According to DFT (r2SCAN), lithium molybdenum nitride (LiMoN$_{2}$) [R3m] (remark: the magnetic order is undecided) has a magnetic moment of 0.07 μB per atom.
According to DFT (r2SCAN), Sc2Mg6SnC [P3m1] has a ΔH$_{f}$ of -0.23 eV per atom.
According to DFT (r2SCAN), ScBeSiAs [P4/nmm] has a ΔH$_{f}$ of -0.58 eV per atom.
According to r²SCAN+rVV10, SrPb$_{3}$GeSe$_{5}$ [Cm] has a ΔH$_{f}$ of -0.88 eV per atom.
At the r²SCAN+rVV10 level, HgIn2Se4 [I-4] shows a magnetic moment of 0.00 μB per atom.
According to r²SCAN, of the electrons alone, at long wavelengths, barium zirconium selenide (Ba$_{2}$ZrSe$_{4}$) [P4$_{2}$/ncm] has a double refraction of 0.233 and a RI of 2.726.
According to hybrid DFT (HSE06), potassium lithium aluminum selenide (K$_{2}$Li$_{3}$AlSe$_{4}$) [C222] has a theoretical electronic band gap of 3.52 eV.
At the DFT (r2SCAN) level, LaPd$_{2}$Al$_{2}$ intermetallic [P4/nmm] shows a ΔH$_{f}$ of -0.89 eV per atom.